Computed values

[PBEsol] Co4LiIn3 in No. 123: V/N = 13.7 Å³ per atom
[PET-OMat-S (machine-learned potential)] Sr2RuFeO6 in No. 12, uniaxially strained by +0.5% along [100]: V/N = 12.4 Å³ per atom
[MACE-MPA-0 (machine-learned potential)] Sr2Y2CuAgO8 in Amm2: V/N = 13.6 Å³ per atom
[MS-B86bl] MgGeBi2 in No. 123: V/N = 25.6 Å³ per atom
[PET-MAD-S 1.6 (machine-learned potential)] Si5Ge3C2 in No. 8: V/N = 16.4 Å³ per atom
[PBEsol] Nb6AlIn in Pm-3: V/N = 17.5 Å³ per atom
[rev-vdW-DF2] Ge5Te6 in R-3m, -1% biaxial strain in the (0001) plane: V/N = 27.1 Å³ per atom
[r2SCAN] GaAl2P3 in No. 9: V/N = 20.4 Å³ per atom
[SevenNet-l3i5 (machine-learned potential)] NaRhF6 in No. 148: V/N = 15.6 Å³ per atom
[SevenNet-l3i5 (machine-learned potential)] MnRh2Ge4 in No. 123: V/N = 15.8 Å³ per atom
[r²SCAN+rVV10] Pb5H10N2Te2 in No. 15, pressure: 6 GPa: V/N = 14.8 Å³ per atom
[PBEsol] PdAgCu3 in No. 15: V/N = 13.1 Å³ per atom